Computed values

- Mn3O4 (manganese(II,III) oxide) in I41/amd, (001) surface, on: cation: r2SCAN+U ΔE_ads(CO) at a metal/metalloid cation site -0.22 eV, ΔE_ads(H2O) at a metal/metalloid cation site -0.53 eV, cation-site adsorption energy of CO relative to that of H2O 0.31 eV
- Ni3As5(111) surface in Cmc21, slab: large: r2SCAN E_ads(H) from r2SCAN -0.14 eV, r²SCAN adsorption energy of CO -1.18 eV, r²SCAN adsorption energy difference ΔE_H − ΔE_CO 1.04 eV
- Ga3Ta2Ti4C4 in P-6m2: r2SCAN modulus of elasticity in shear 99 GPa, Young's modulus 248 GPa
- AlFe4Si3(01-12) surface in R3: r2SCAN E_surf 2.1 J/m2